Task: estimate the RPBE//rev-vdW-DF2 result for Si$_{2}$H$_{6}$ decomposition (Si$_{2}$H$_{6}$* → 2 SiH$_{3}$*) on Si-terminated NbSi$_{2}$(10$\bar{1}$2) predosed with 3.9 N(CH$_{3}$)$_{2}$ per nm² (1.53 nm² cell) (remark: the layer rearranges into a higher form than its reference, and a lower one may exist; an earlier saddle may be higher).
Answer: reverse reaction barrier with respect to separately adsorbed products 0.72 eV and E$_{TS}$ relative to the gas-phase reactant 1.47 eV

Q: What does RPBE//rev-vdW-DF2 give for the reaction HCOOH* → CHOH* + O* on Ir(111) precovered with 1.2 (EtCp) per nm² (1.61 nm² cell)?
A: The reverse reaction barrier with respect to separately adsorbed products is 0.68 eV.

Task: estimate the rev-vdW-DF2 result for the reaction AlCl* → Al* + Cl* on Al/Rh-terminated RhAl(110) precovered with 4.9 AlCl per nm² (1.01 nm² cell) (remark: this method missed its lab check on clean surfaces' barriers; an adsorbed state may be short-lived; the barrier may be too high, as the path starts above the reactants' lowest state).
Answer: reverse reaction barrier with respect to separately adsorbed products 0.49 eV

Q: What does rev-vdW-DF2 give for the Langmuir–Hinshelwood step N$_{2}$H$_{4}$* + F* → NH$_{2}$NH* + HF* on the (111) surface of Rh precovered with 9.9 F per nm² (1.01 nm² cell) (remark: this method missed its lab check on clean surfaces' barriers; an adsorbed state may be short-lived)?
A: The reverse reaction barrier with respect to separately adsorbed products is 0.77 eV.

Q: What does rev-vdW-DF2 give for HCOOH* dissociation to CHOH* and O* on the Ru(10$\bar{1}$5) surface with 1.8 preadsorbed EtCp ligands per nm² (1.69 nm² cell) (remark: this method missed its lab check on clean surfaces' barriers)?
A: The reverse reaction barrier with respect to separately adsorbed products is 1.69 eV.

Task: estimate the RPBE//rev-vdW-DF2 result for the reaction SiH2Cl2* → SiH2Cl* + Cl* on Si-terminated PtSi(011) (axes b < a < c) precovered with 3.8 CH2CHCH2 per nm² (1.58 nm² cell) (remark: the barrier may be too high, as the path starts above the reactants' lowest state; the layer rearranges into a higher form than its reference, and a lower one may exist).
Answer: reverse reaction barrier with respect to separately adsorbed products 1.83 eV, E$_{TS}$ relative to the gas-phase reactant 1.79 eV and ΔE$_{a}$,app (covered − clean), with gas-phase reference states 0.90 eV

Task: estimate the rev-vdW-DF2 result for the reaction Si2H6* → 2 SiH3* on Si-terminated tetragonal MoSi2(112) precovered with 3.6 (Cp) per nm² (1.65 nm² cell) (remark: this method missed its lab check on clean surfaces' barriers; the layer rearranges into a higher form than its reference, and a lower one may exist; the barrier may be too high, as the path starts above the reactants' lowest state; the search may have missed a lower arrangement of the layer).
Answer: reverse reaction barrier with respect to separately adsorbed products 1.86 eV

Task: estimate the r2SCAN+rVV10//rev-vdW-DF2 result for CuI* → Cu* + I*, θ-CuAl$_{2}$(001), Al-terminated, 21.9 Cu·nm⁻² pre-adsorbed (1.46 nm² cell) (remark: the same calculation in rev-vdW-DF2 missed its lab check on clean surfaces' barriers; the surface itself rearranges; the layer rearranges into a lower form than its reference; the layer has a lower arrangement that the search missed; the barrier may be far too high, as the path may not begin at the reactant's lowest pose; counts from the reactant's rearranged layer; the top may be too high, as its layer is in a higher form than the reactant's; the layer is metastable; the products may have a lower form, or attract; the top lies below the separated reactants or products).
Answer: reverse reaction barrier with respect to separately adsorbed products -0.30 eV

Task: estimate the r2SCAN+rVV10//rev-vdW-DF2 result for the reaction Si3H8* → SiH3SiHSiH3* + H* on Si-terminated Mo3Si(110) precovered with 14.8 F per nm² (1.35 nm² cell) (remark: the same calculation in rev-vdW-DF2 missed its lab check on clean surfaces' barriers; the surface itself rearranges; the layer rearranges into a lower form than its reference; counts from the reactant's rearranged layer; may include a further rebuilding of the surface).
Answer: reverse reaction barrier with respect to separately adsorbed products 0.98 eV

Task: estimate the optB88-vdW//rev-vdW-DF2 result for the reaction Si3H8* → SiH3SiH2* + SiH3* on Co/Si-terminated CoSi(100) precovered with 2.6 acac per nm² (1.56 nm² cell, acac: acetylacetonate) (remark: the same calculation in rev-vdW-DF2 missed its lab check on clean surfaces' barriers).
Answer: reverse reaction barrier with respect to separately adsorbed products 0.71 eV and E$_{TS}$ relative to the gas-phase reactant -0.38 eV

Q: What does rev-vdW-DF2 give for CH$_{3}$CH(CH$_{2}$)CH$_{3}$* → CH$_{3}$C(CH$_{2}$)CH$_{3}$* + H* on Al-terminated Al$_{3}$Ta(110) with 17.2 Al/nm² preadsorbed (1.4 nm² cell) (remark: this method missed its lab check on clean surfaces' barriers)?
A: The reverse reaction barrier with respect to separately adsorbed products is 0.68 eV.

Q: What does r2SCAN+rVV10//rev-vdW-DF2 give for the loss of one O atom from adsorbed HCOOH to the Mo(321) surface, leaving CHOH* and O*, at a CO precoverage of 9.0 per nm² (1.11 nm² cell) (remark: the same calculation in rev-vdW-DF2 missed its lab check on clean surfaces' barriers; the layer rearranges into a higher form than its reference, and a lower one may exist; the layer has a lower arrangement that the search missed; the barrier may be too high, as the path starts above the reactants' lowest state; the search may have missed a lower arrangement of the layer)?
A: The reverse reaction barrier with respect to separately adsorbed products is 1.54 eV.

Task: estimate the optB88-vdW//rev-vdW-DF2 result for H elimination from adsorbed SiH$_{3}$Cl to adsorbed SiH$_{2}$Cl on Si-terminated RhSi(011) (MnP-type, lattice axes b < a < c) carrying 8.8 Cl/nm² (1.58 nm² cell) (remark: the same calculation in rev-vdW-DF2 missed its lab check on clean surfaces' barriers; the layer rearranges into a higher form than its reference, and a lower one may exist; an adsorbed state may be short-lived).
Answer: reverse reaction barrier with respect to separately adsorbed products 1.19 eV

Task: estimate the rev-vdW-DF2 result for Si$_{3}$H$_{8}$* → SiH$_{3}$SiH$_{2}$* + SiH$_{3}$* on Si-terminated CoSi$_{2}$(111) with 1.8 PF$_{3}$ nm⁻² preadsorbed (1.12 nm² cell) (remark: this method missed its lab check on clean surfaces' barriers; an adsorbed state may be short-lived).
Answer: reverse reaction barrier with respect to separately adsorbed products 2.08 eV

Q: What does optB88-vdW//rev-vdW-DF2 give for TaI dissociation (TaI* → Ta* + I*) on TaSi$_{2}$(10$\bar{1}$2), Si terminated, at an Si precoverage of 15.7 per nm² (1.53 nm² cell) (remark: the same calculation in rev-vdW-DF2 missed its lab check on clean surfaces' barriers; the surface itself rearranges; the layer rearranges into a lower form than its reference; an adsorbed state may be short-lived; counts from the reactant's rearranged layer; the top may be too high, as its layer is in a higher form than the reactant's; the layer is metastable)?
A: The reverse reaction barrier with respect to separately adsorbed products is 0.37 eV.

Q: What does RPBE//rev-vdW-DF2 give for the reaction SiF* → F* + Si* on Si-terminated tetragonal WSi2(112) precovered with 12.1 O per nm² (1.24 nm² cell) (remark: the surface itself rearranges; the layer rearranges into a higher form than its reference, and a lower one may exist; may include a further rebuilding of the surface)?
A: The reverse reaction barrier with respect to separately adsorbed products is 0.98 eV and the ΔE$_{a}$,app (covered − clean), with gas-phase reference states is 0.51 eV.

Task: estimate the optB88-vdW//rev-vdW-DF2 result for the reaction Si3H8* → SiH3SiH2* + SiH3* on Si-terminated IrSi(011) (axes b < a < c) precovered with 2.5 CH2CHCH2 per nm² (1.57 nm² cell) (remark: the same calculation in rev-vdW-DF2 missed its lab check on clean surfaces' barriers; the layer rearranges into a higher form than its reference, and a lower one may exist; the path may rise further; only an estimate, as no saddle converged; further bonds break past the saddle).
Answer: reverse reaction barrier with respect to separately adsorbed products 3.68 eV and E$_{TS}$ relative to the gas-phase reactant 0.48 eV

Q: What does rev-vdW-DF2 give for the reaction SiH$_{2}$Cl$_{2}$* → SiH$_{2}$Cl* + Cl* on Ni/Si-terminated NiSi(111) with 1.9 dmap (1-dimethylamino-2-propoxide) per nm² preadsorbed (1.54 nm² cell, dmap: 1-dimethylamino-2-propoxide) (remark: this method missed its lab check on clean surfaces' barriers; the layer has a lower arrangement that the search missed; the barrier may be too high, as the path starts above the reactants' lowest state; only an estimate, as no saddle converged)?
A: The reverse reaction barrier with respect to separately adsorbed products is 1.88 eV and the E$_{TS}$ relative to the gas-phase reactant is 0.19 eV.

Task: estimate the RPBE//rev-vdW-DF2 result for the reaction SiH3Cl* → SiH2Cl* + H* on Ru/Si-terminated CsCl-type RuSi(110) precovered with 14.4 Si per nm² (0.97 nm² cell) (remark: the surface itself rearranges).
Answer: reverse reaction barrier with respect to separately adsorbed products 1.30 eV